When the initial uptake of bis(ethylcyclopentadienyl)ruthenium with no inhibitor on amorphous WO3 with 4.1 OH per nm² (a model of tungsten's native oxide) versus methylated amorphous SiO2 (a model of SiOCH), with 2.8 Si-CH3 and 1.4 OH per nm² (p_precursor = 10 Pa) is calculated with transition-state theory on rev-vdW-DF2//r2SCAN+rVV10 (no better than guessing on published processes) (remark: this method missed its lab check on sticking probabilities; first steps on ideal surfaces, not a film's selectivity; one patch of a glass that a learned potential made; the slab may have a lower form; this approach missed its lab check on selectivity; uptake on SiOCH may be too high; uptake on oxidised W may be too low), the decades of uptake selectivity, oxidised W over SiOCH, at 250 °C is 9.6 and the decades of uptake selectivity, oxidised W over SiOCH, at 350 °C is 8.2.